First-principles data

PbF4 [I4/mmm], +0.5% biaxial strain in the (001) plane
functional: rev-vdW-DF2
remark: without LO-TO splitting
highest-frequency Γ mode without LO–TO splitting: 568 cm^-1